Simulation summary

## LaBi3Se4 (Pm-3m)
LDA results
near-Fermi-level density of states (DOS, window half-width ≈ 0.4 eV): 0.670 states/eV per atom
elastic stiffness coefficient c11: 116.3 GPa
elastic stiffness coefficient c12: 38.18 GPa
elastic stiffness coefficient c44: -7.74 GPa

## monoclinic Al5GaTi6 (001) (C2/m), 17.8 Å thick
PW91 results
work function φ: 3.76 eV

## rhombohedral ordered AlP0.5As0.5 (11-20) (R3m), 17.8 Å thick
PBEsol results
E_vac − E_VBM: 5.47 eV

## monoclinic FeCrOs2Sb6As2 (Cm)
PBE results
remark: doubtful
net spin moment: 0.15 μB per atom

## VMoS2Se2 (P3m1)
PBE+D3(BJ) results
near-Fermi-level density of states (DOS, window half-width ≈ 0.4 eV): 0.296 states/eV per atom
spin polarisation in the vicinity of the Fermi level: -19.90 %
maximum site-projected spin moment: 0.741 μ_B

## monoclinic AlIn2As3 (010) (Cc), 6.4 Å thick
PBEsol results
calculated energy band gap: 0.45 eV

## rhombohedral ordered SnS0.5Se0.5 (11-20) (R-3m), 4.1 Å thick
PBEsol results
surface energy σ: 0.21 J m-2

## trigonal ordered WS0.5Se1.5 (P-3m1), neutral V_Se (site 3 of 3), supercell of 36 atoms
GFN1-xTB (tight binding) results
calculated widest band gap in the vicinity of the Fermi level: 0.359 eV
calculated energy of the lowest unoccupied state relative to the highest occupied state: 0.256 eV

## trigonal ordered SnSe0.5S1.5 (P-3m1)
r2SCAN+D3(BJ) results
mean atomic volume: 23.9 Å³/atom

## trigonal In3NPAs (11-20) (P3m1), 6.1 Å thick
PBE results
calculated smallest direct gap: 0.627 eV

## Ga2PAs (P3m1)
MACE-MPA-0 (machine-learned potential) results
mean atomic volume: 22.3 Å³/atom

## rhombohedral TaTiC2 (11-20) (R-3m), 6.2 Å thick
PBEsol results
near-Fermi-level density of states (DOS, window half-width ≈ 0.2 eV): 0.597 states/eV per atom